First-principles data

Sn4Pd3IrSc2 (space group P-4m2)
functional: r²SCAN
absorption cross section per unit volume of a small sphere in water from 400 to 700 nm: 19 μm²/μm³
absorption cross section per unit volume of a small sphere in water from 700 to 1350 nm: 4.7 μm²/μm³

ZnCu2Ca5 (space group I4/mcm)
functional: r²SCAN
absorption cross section per unit volume of a small sphere in water from 400 to 700 nm: 49 μm²/μm³
absorption cross section per unit volume of a small sphere in water from 700 to 1350 nm: 4.7 μm²/μm³

Zn6Y5Sr (space group Cmmm)
functional: r²SCAN
absorption cross section per unit volume of a small sphere in water from 400 to 700 nm: 17 μm²/μm³
absorption cross section per unit volume of a small sphere in water from 700 to 1350 nm: 7.8 μm²/μm³

Sr4AgAu (space group P4/mmm)
functional: r²SCAN
absorption cross section per unit volume of a small sphere in water from 400 to 700 nm: 65 μm²/μm³
absorption cross section per unit volume of a small sphere in water from 700 to 1350 nm: 7.6 μm²/μm³

SrIr2GaSi (space group P4/nmm)
functional: r²SCAN
absorption cross section per unit volume of a small sphere in water from 400 to 700 nm: 17 μm²/μm³
absorption cross section per unit volume of a small sphere in water from 700 to 1350 nm: 5.2 μm²/μm³

Ga8Au2Pt3 (space group Cmmm)
functional: r²SCAN
absorption cross section per unit volume of a small sphere in water from 400 to 700 nm: 15 μm²/μm³
absorption cross section per unit volume of a small sphere in water from 700 to 1350 nm: 3.9 μm²/μm³

SnScLa2O (space group P4/mmm)
functional: r²SCAN
absorption cross section per unit volume of a small sphere in water from 400 to 700 nm: 18 μm²/μm³
absorption cross section per unit volume of a small sphere in water from 700 to 1350 nm: 7.8 μm²/μm³

PtZrLa (space group P4/nmm)
functional: r²SCAN
absorption cross section per unit volume of a small sphere in water from 400 to 700 nm: 18 μm²/μm³
absorption cross section per unit volume of a small sphere in water from 700 to 1350 nm: 5.7 μm²/μm³